According to SG4, a (11-20) thin film of HfLa2MgO6 (about 11 Å thick, with Se for the outermost O) has a calculated minimum direct band gap of 2.785 eV. According to HSE06, the (110) La3NOS2 surface (C2/m) (7.8 Å film) has a calculated minimum direct band gap of 2.906 eV.